At the LAK on r2SCAN geometries level, a Ga atom (bonded to 4 O; to 5 O without the defect; 3.85 Å from the defect) at an O vacancy (charge +2; the missing O was bonded to 1 In and 2 Ga; nearest metals Ga at 2.2 Å, In at 2.5 Å, Ga at 2.7 Å, Ga at 3.2 Å and In at 3.7 Å) in amorphous InGaZnO4 generated with a cooling rate of 3 K/ps (remark: such values missed their lab check; a learned potential made the glass; includes a lasting rearrangement of the glass) shows a C_Q(⁷¹Ga) of -16.0 MHz.